Calculated properties

Task: estimate the r2SCAN meta-GGA result for Ba2YbAg5S6 [C2/m].
Answer: partial DOS of Ag 4d states at E$_{F}$ per eV and Ag atom 0.16, partial DOS of Ba 5d states at E$_{F}$ per eV and Ba atom 0.042, partial DOS of Yb 5d states at E$_{F}$ per eV and Yb atom 0.023, partial DOS of Yb 4f states at E$_{F}$ per eV and Yb atom 2.90 and partial DOS of S 3p states at E$_{F}$ per eV and S atom 0.33